Computed values

Task: estimate the DFT-r2SCAN result for a Ge dangling bond (backed by two Ge and one Si) with added SH near the interface of SiO2 on relaxed Si0.25Ge0.75(001) (Si₀.₂₅Ge₀.₇₅ side of interface 2, d = 0.5 Å) (remark: one site in one model; shallow levels aren't counted; a lower structure may be missing; its depth differs with its charge).
Answer: charge state stable throughout the band gap of Si₀.₂₅Ge₀.₇₅ 0.00 e